First-principles data

PBEsol predicts that Ti(0001)-supported Ag5 cluster (lowest form found, unreacted with the surface) (remark: the same calculation in r2SCAN+rVV10 missed its lab check; a larger cell may hold a lower, longer shape; the program warned about an electronic state; the slab's magnetism may be an artefact) has an energy to detach one atom as an isolated adatom of 0.14 eV.

PBEsol predicts that Ag5 supported on H-capped Si(111), with a single H atom per top-layer Si atom (lowest form found, unreacted with the surface) (remark: the same calculation in r2SCAN+rVV10 missed its lab check; rests on an intact structure that is metastable against reacting with the surface; the flat form isn't level) has an energy to detach one atom as an isolated adatom of 1.18 eV.

PBEsol predicts that Ni_6/α-cristobalite SiO2(101), F coverage 4.9 per nm² (lowest form found, unreacted with the surface) (remark: the same calculation in r2SCAN+rVV10 missed its lab check; an atom lies within the surface; includes the cost of raising sunken adatoms to the surface; rests on an intact structure that is metastable against reacting with the surface; the program warned about an electronic state) has an energy to detach one atom as an isolated adatom of 1.88 eV.

RPBE predicts that Mo_5 adsorbed on F-for-N substituted TiN(111) (the next N layer fully replaced by F) (lowest form found, unreacted with the surface) (remark: the same calculation in r2SCAN+rVV10 missed its lab check; a larger cell may hold a lower, longer shape; rests on an intact structure that is metastable against reacting with the surface; an idealized termination) has an energy to detach one atom as an isolated adatom of 4.10 eV.

r2SCAN+rVV10 predicts that Al5 cluster adsorbed on clean GaAs(110) (lowest form found, unreacted with the surface) (remark: this method missed its lab check; may include a change of the surface itself; the flat form isn't level) has an energy to detach one atom as an isolated adatom of 0.80 eV.

rev-vdW-DF2 predicts that Al_4 cluster on monolayer WS2 (lowest form found, unreacted with the surface) (remark: the same calculation in r2SCAN+rVV10 missed its lab check; the program warned about an electronic state) has an energy to detach one atom as an isolated adatom of 1.65 eV.

r2SCAN+rVV10 gives Ru_6 on clean α-MoO3(010) (lowest form found, unreacted with the surface) (remark: this method missed its lab check; may include a change of the surface itself; an atom lies within the surface) an energy to detach one atom as an isolated adatom of 1.18 eV.

PBEsol predicts that Mg_4 cluster on monolayer WSe2 (lowest form found, unreacted with the surface) (remark: the same calculation in r2SCAN+rVV10 missed its lab check; the program warned about an electronic state) has an energy to detach one atom as an isolated adatom of 0.46 eV.

PBEsol gives a supported W_5 cluster on hydroxylated α-Al2O3(0001) at a bridging-OH density of 15.3 nm⁻² (lowest form found, unreacted with the surface) (remark: the same calculation in r2SCAN+rVV10 missed its lab check; may include a change of the surface itself; rests on an intact structure that is metastable against reacting with the surface) an energy to detach one atom as an isolated adatom of 6.31 eV.

r2SCAN+rVV10 gives Ru(0001)-supported Ta6 cluster (lowest form found, unreacted with the surface) (remark: this method missed its lab check; a larger cell may hold a lower, longer shape; the program warned about an electronic state) an energy to detach one atom as an isolated adatom of -0.15 eV.

rev-vdW-DF2 gives Fe_6 cluster on monolayer MoS2 (lowest form found, unreacted with the surface) (remark: the same calculation in r2SCAN+rVV10 missed its lab check; rests on an intact structure that is metastable against reacting with the surface) an energy to detach one atom as an isolated adatom of 1.50 eV, an energy to split into adsorbed clusters of 4 and 2 atoms of 2.10 eV and an energy to split into adsorbed clusters of 3 and 3 atoms of 2.87 eV.

r2SCAN+rVV10 gives a supported cluster of 6 cobalt atoms on bare β-Si3N4(0001) (lowest form found, unreacted with the surface) (remark: this method missed its lab check; an atom lies within the surface; the surface is metastable, as it has a lower form) an energy to detach one atom as an isolated adatom of -0.10 eV.

r2SCAN+rVV10 predicts that a 3-atom Al cluster on bare cubic TaN(100), distorted (lowest form found, unreacted with the surface) (remark: this method missed its lab check; the program warned about an electronic state; the slab's magnetism may be an artefact; a soft, vacancy-free slab, unlike the real crystal) has an energy to detach one atom as an isolated adatom of 0.21 eV.

rev-vdW-DF2 gives a 6-atom Mo cluster on graphene (lowest form found, unreacted with the surface) (remark: the same calculation in r2SCAN+rVV10 missed its lab check; the program warned about an electronic state) an energy to detach one atom as an isolated adatom of 4.59 eV.

r2SCAN+rVV10 predicts that W6 cluster adsorbed on clean TaC(100) (lowest form found, unreacted with the surface) (remark: this method missed its lab check; a larger cell may hold a lower, longer shape; the program warned about an electronic state) has an energy to detach one atom as an isolated adatom of 2.38 eV.

PBEsol predicts that a 6-atom Mo cluster on monolayer 1T-SnS2 (lowest form found, unreacted with the surface) (remark: the same calculation in r2SCAN+rVV10 missed its lab check; a much lower form may have been missed; a larger cell may hold a lower, longer shape; rests on an intact structure that is metastable against reacting with the surface; the program warned about an electronic state) has an energy to detach one atom as an isolated adatom of 1.25 eV.